First-principles data

With DFT (r2SCAN), we obtain for K2LiCuSe2 (potassium lithium copper selenide) (P-4m2) a density ρ of 3.63 g/cm3, a decomposition energy ΔEd (compound minus competing phases) of 33 meV per atom and a cohesive energy of the solid of 3.12 eV per atom. With DFT-PBE, we obtain for MnNiPt (Pnma) a density ρ of 12.89 g/cm3, a decomposition energy ΔEd (compound minus competing phases) of 32 meV per atom, a cohesive energy of the solid of 5.01 eV per atom and a density of states at the Fermi level of 0.87 per eV per atom. Calculations on Na3VO4 (sodium vanadium oxide) (P63mc) with DFT (r2SCAN) yield a density ρ of 2.59 g/cm3, a decomposition energy ΔEd (compound minus competing phases) of 14 meV per atom and a cohesive energy of the solid of 4.74 eV per atom. Experimentally, Na3VO4 (cubic) has a density of 2.722 g/cm³. With r2SCAN+rVV10, we obtain for NaCu2InI6 (sodium copper indium iodide) (C2/m) a formation enthalpy of -0.6 eV per atom. Calculations on KH4F5 (I-42m) with DFT-PBE yield an average volume per atom of 14 Å³ per atom. With DFT (r2SCAN), we obtain for Li3Zn2SbO6 (C2/m) a formation enthalpy of -1.9 eV per atom. Calculations on KCr5Te8 (potassium chromium telluride) (C2/m) with DFT-PBE yield a formation enthalpy of -0.3 eV per atom. With DFT (r2SCAN), we obtain for K3NiO3 (potassium nickel oxide) (C2/m) a magnetic moment of 0.0 μB/atom.